First-principles data

1. orthorhombic indium monosulfide, (1 0 1) slab: r2SCAN+rVV10 surface energy σ 0.47 J m-2